Cd2B5O9At·H2O (P1) by at 1064 nm, r2SCAN carried to HSE06's gap by Miller's rule -> largest second-harmonic d coefficient for all-parallel polarisations at a fundamental wavelength of 1064 nm 5.53 pm/V, powder d_eff (λ = 1064 nm) 3.32 pm/V, NLO FOM d²/n³ (phase-matched, 1064 nm) 1.64 pm²/V², maximum phase-matched d_eff at 1064 nm 3.23 pm/V